Calculated properties

At the RPBE level, the (11-20) surface plane of CoCu (space group P-6m2, No. 187) (thickness t = 4.9 Å) shows a net moment of 0.89 μB/atom.
At the HSEsol level, TiVO4 (space group Pnc2, No. 30) shows a net moment of 0.17 μB/atom.
At the DFT (LDA) level, a sheet of FePS3 (space group C2/m) (2 layers) shows a net moment of 0.70 μB/atom.
At the DFT-r2SCAN level, the (110) surface plane of TiCrN2 (space group P4/mmm, No. 123) (thickness t = 6.3 Å) shows a net moment of 0.75 μB/atom.